When SOCl2 on the Si(100)-(2×1):H surface, one H on every dimer atom (intact molecule, surface coverage 0.85 nm^-2) is calculated with RPBE-D3//r²SCAN+rVV10 (remark: not checked against measurements; at best metastable, as a reacted form is lower in r2SCAN+rVV10), the energy of adsorption, negative when adsorption is favorable is -0.30 eV.
We ran r²SCAN+rVV10 on a shorted capacitor of wurtzite Al0.67Sc0.33N (0001) between Si-ended NiSi2(111) electrodes (8 cation planes thick, ordered alloy with zigzag chains of the rarer cation, fluorite-type NiSi2 strained to fit the film, abrupt single-domain model, polarized from bottom to top, with one N vacancy in the outermost layer at the bottom interface, one per 83 Å², neutral cell, planes counted from the interface that the polarization points away from) (remark: not checked against measurements) and found that its polar cation–anion offset (out of plane, cation plane no. 1) is 0.45 Å, its polar cation–anion offset (out of plane, cation plane no. 2) is 0.51 Å, its polar cation–anion offset (out of plane, cation plane no. 3) is 0.51 Å, its polar cation–anion offset (out of plane, cation plane no. 4) is 0.51 Å, its polar cation–anion offset (out of plane, cation plane no. 5) is 0.51 Å and its polar cation–anion offset (out of plane, cation plane no. 6) is 0.50 Å.
When an O atom (bonded to 4 Ga; 2.78 Å from the defect) at an O vacancy holding one H (charge +1; as H on metal; the missing O was bonded to 2 Ga and 1 Zn; nearest metals Ga at 1.9 Å, Ga at 2.0 Å, Ga at 3.2 Å, Ga at 3.3 Å and Zn at 3.5 Å) in Ga-Zn-O in the amorphous phase (Ga:Zn at. ratio 5:1) is calculated with HSE06 on r²SCAN geometries (remark: such values missed their lab check; a learned potential made the glass), the ¹⁷O NMR quadrupolar coupling parameter C_Q is 3.47 MHz.
We ran r2SCAN meta-GGA on wurtzite GaN with Be on 25% of the cation sites and Si on 25% of the cation sites (stress-free, one quasi-random Ga24Be12Si12N48 cell) (remark: not checked against measurements) and found that its vL along c at constant D is 9.31 km/s.
We ran r²SCAN+rVV10//rev-vdW-DF2 on Mo(PF3)4 adsorbed on Si-terminated Mo3Si(110) (remark: the same calculation in rev-vdW-DF2 missed its lab check) and found that its E_f (vs. Mo(s), HF(g), PH3(g), H2(g)) is -10.17 eV.
We ran PBE0-D3(BJ) on r²SCAN+rVV10 geometries on the reaction Si-O + H2O → Si-OH + H-O of one molecule with one Si-O bond in amorphous silicon oxyfluoride (SiOF) whose F atomic fraction is 7% (represented by Si36F8O68) (attack on Si bonded to 4 O, cleaving one typical 1.63 Å bond to O that bridges 2 Si at 130°) (remark: barely checked against measurements; the glass is a bond-switching model; probably about 0.2 eV too low, to judge by coupled cluster on molecules) and found that its reaction barrier measured from the free molecule and the empty glass is 1.47 eV and its energy barrier relative to the most stable pre-reaction complex at the bond is 1.10 eV.
When a Zn atom (bonded to 5 O; 2.93 Å from the defect) at interstitial H (charge -1; as a hydroxyl; nearest metals Zn at 2.4 Å, In at 2.5 Å, Zn at 2.5 Å, Zn at 2.9 Å and Ga at 3.1 Å) in InGaZnO4 (amorphous, low density, 4.75 g/cm³) is calculated with r2SCAN meta-GGA (remark: such values missed their lab check; a learned potential made the glass; metals trap two of the electrons, and in HSE06 such forms are almost never as stable as charge +1), the nuclear quadrupole coupling constant C_Q of ⁶⁷Zn is -21.7 MHz and the quadrupolar asymmetry parameter ηQ is 0.67.
We ran PBEsol ΔSCF on r²SCAN geometries on Zr_Ga in cubic GaAs (charge +1, atom: As with 3 Ga at 2.48 Å and 1 Zr at 2.60 Å, 2.6 Å from the defect) (remark: such values missed their lab check; one k-point can split like atoms by about 0.3 eV) and found that its ΔBE(As 3d) vs. defect-free bulk is 0.07 eV.
When TiCl4 on fluorinated wurtzite ZnO(10-10) with 11.9 F/nm² (intact molecule, surface coverage 0.75 nm^-2) is calculated with r²SCAN+rVV10 (remark: not checked against measurements; partly dissociated, with a bond stretched by over 18%; the surface is metastable, as it has a lower form; at best metastable, as a reacted form is lower in r2SCAN+rVV10; a bond of the surface opens), the energy of adsorption, negative when adsorption is favorable is -1.93 eV.
When gaseous Zr(SiMe3)Cl3 (name: trichloro(trimethylsilyl)zirconium) is calculated with binary-encounter-Bethe (BEB) theory on Hartree-Fock orbitals with an ωB97M-V threshold (remark: not checked against measurements; Hartree-Fock's electronic state may differ from DFT's), the peak value of the total electron ionisation cross-section Q_ion is 24.7 Å² and the electron kinetic energy at the ionisation cross-section peak (E_peak) is 71 eV.
When interstitial Zr in monoclinic ZrO2 [P21/c] (charge +1, spin 1/2, about C1 symmetry, nucleus: Zr with 7 O at 2.13 to 2.29 Å and 1 Zr at 2.76 Å, 2.76 Å from the atom with the most spin) is calculated with PBEsol on HSE06 geometries (remark: hardly checked against measurements for such a metal; the orbital term is left out, and may be large; the isotropic part lacks core polarization), the b(⁹¹Zr) (axial hf coupling, A∥ = a + 2b) is -12.1 MHz.
We ran LAK + Boltzmann transport with a constant mean free path on Cu9S5 [R-3m] (r2SCAN lattice parameters and atomic positions) (remark: the same calculation in r2SCAN missed its lab check; so anisotropic that a polycrystal's value can lie far from the mean) and found that its 295 K ordinary Hall coeff. (low field, B along a, − for electrons, + for holes) is 12.0 ×10⁻¹⁰ m³/C, its 295 K low-field ordinary Hall coefficient (B along c, electrons negative, holes positive) is 13.8 ×10⁻¹⁰ m³/C and its orientation-averaged normal Hall coefficient at 295 K (low field, negative for n-type conduction) is 12.6 ×10⁻¹⁰ m³/C.